Computed values

Q: What does r2SCAN + spin-orbit coupling give for LiGeN (space group P63mc)?
A: The valence-band spin splitting Δ_v is 13 meV, the spin splitting Δ_CB is 0.00 meV and the spin-splitting coefficient α for conduction electrons is 0.06 eV Å.

Task: estimate the DFT-r2SCAN result for Co24Pt5 (space group I-43m).
Answer: 3d-projected electron count per Co site in the occupied bands 7.7, centre of gravity of the occupied Co 3d states with respect to the Fermi energy -2.97 eV, 5d-projected electron count per Pt site in the occupied bands 9.1 and centre of gravity of the occupied Pt 5d states with respect to the Fermi energy -3.99 eV

Q: What does r2SCAN+rVV10 give for K2TlAgBr4 (space group Cmcm)?
A: The shortest Ag–Br bond length is 2.70 Å, the shortest K–Br bond length is 3.13 Å and the shortest Tl–Br bond length is 3.37 Å.

Q: What does DFT-r2SCAN give for SmCuP2 (space group I4/mmm)?
A: The compression modulus is 109 GPa.

Task: estimate the DFT-r2SCAN result for FeAlSi (space group I4mm).
Answer: zz component of the Fe electric-field-gradient tensor in its principal axis system -1.97 ×10²¹ V/m², asymmetry parameter of the electric field gradient at Fe 0.00, zz component of the Al electric-field-gradient tensor in its principal axis system -1.93 ×10²¹ V/m², asymmetry parameter of the electric field gradient at Al 0.00, magnitude of C_Q(Al) 6.86 MHz and position of the highest-frequency peak in the aluminum NQR spectrum 2.06 MHz

Task: estimate the DFT-r2SCAN result for WCrAl2 (space group P4mm).
Answer: abs. cross section per particle volume (small sphere in water, 400–700 nm) 5.2 μm²/μm³ and abs. cross section per particle volume (small sphere in water, 700–1350 nm) 2.9 μm²/μm³

Task: estimate the DFT-r2SCAN result for YPd4In3 (space group P4/mmm).
Answer: N(E_F) 0.41 per eV per atom

Q: What does DFT-r2SCAN give for Y2IrAs (space group Amm2)?
A: The imaginary dielectric function ε_2 (interband only) at 3 eV is 15 and the imaginary dielectric function ε_2 (interband only) at 5 eV is 8.9.

Q: What does DFT-r2SCAN give for Cu3Al14S24 (space group Cm)?
A: The Pugh ratio (K/G) is 2.10, the speed of sound (longitudinal) is 6.97 km s⁻¹, the transverse acoustic velocity is 3.76 km s⁻¹, the average sound speed v_avg is 4.20 km s⁻¹, the T_D is 477 K and the lower limit of lattice thermal conductivity is 1.2 W/(m K).

Task: estimate the DFT-r2SCAN result for HfTa2AlC2 (space group P63/mmc).
Answer: zz component of the C electric-field-gradient tensor in its principal axis system 0.20 ×10²¹ V/m² and asymmetry parameter of the electric field gradient at C 0.00

Q: What does DFT-r2SCAN give for NiRhSi (space group Pnma)?
A: The unscreened Drude plasma frequency ħω_p is 2.71 eV, the minimum Drude plasma frequency over polarization directions is 2.38 eV, the lowest volume plasmon energy E_p is 19.97 eV, the solar energy absorption of an opaque layer is 48 %, the visible light transmittance of a 10 nm film is 26 % and the spectral width of the hyperbolic regime is 0.00 eV.

Task: estimate the DFT-r2SCAN result for CaNi6As4 (space group P-6m2).
Answer: enthalpy of formation -0.43 eV/atom